DFT results

## CH5N5O in Fdd2, #43
r²SCAN+rVV10 shifted to the HSE06 gap results
static refractive index n(0): 1.66
optical permittivity ε_opt: 2.76
n at 589 nm: 1.68
birefringence in the long-wavelength limit: 0.202
birefringence at 589 nm: 0.211
Abbe no.: 39